HSE gives V_O defect in the interface region of a-HfO<sub>2</sub> on a-InGa<sub>3</sub>Zn<sub>2</sub>O<sub>8</sub> (z = 6.3 Å into amorphous InGa<sub>3</sub>Zn<sub>2</sub>O<sub>8</sub>, with z = 0 at interface 1) (remark: one site in one model; a metastable level; the glass itself may hold the carrier; a nearby site is lower; a lower state of another sort isn't counted; a lower structure may be missing; this method missed its lab check) an E<sub>t</sub> − E<sub>v</sub> (+2/+1), a-InGa<sub>3</sub>Zn<sub>2</sub>O<sub>8</sub> of 2.75 eV.